reaction 1/2 [IrCl3]2(g) + 1/2 SiH3N(CH3)2(g) → Ir(s) + 1/2 SiHCl3(g) + 1/2 CH3NCH2(g) + 3/2 HCl(g); rev-vdW-DF2 (remark: this method missed its lab check, putting depositions too far uphill); electronic reaction energy -2.38 eV; reaction free energy with each gas at 1 bar (200 °C) -3.42 eV; reaction free energy with each gas at 1 bar (300 °C) -3.61 eV; reaction free energy with each gas at 1 bar (400 °C) -3.81 eV
MoF<sub>6</sub> (g) + 3 CH<sub>3</sub>CH<sub>2</sub>OH (g) = Mo (s) + 3 CH<sub>3</sub>CHO (g) + 6 HF (g); r²SCAN+rVV10//rev-vdW-DF2 (remark: this method missed its lab check, putting depositions too far uphill); electronic reaction energy 4.63 eV; reaction free energy with each gas at 1 bar (200 °C) 0.70 eV; reaction free energy with each gas at 1 bar (300 °C) -0.03 eV; reaction free energy with each gas at 1 bar (400 °C) -0.76 eV